First-principles data

r²SCAN+rVV10 run on single antimony adatom at the B-type step edge, with its triangular microfacet, on hafnium (0001) (remark: this method missed its lab check on barriers; the program warned about an electronic state; the slab's magnetism may be an artefact) finished: step-descent barrier by hopping, from the upper step edge = 0.666 eV, E_ex for descent of the step (from the upper edge) = 0.112 eV
RPBE run on single Hf adatom at a close-packed step of V(110) (remark: the same calculation in r2SCAN+rVV10 missed its lab check on barriers; the program warned about an electronic state) finished: step-descent barrier by hopping, from the upper step edge = 1.384 eV, E_ex for descent of the step (from the upper edge) = 0.296 eV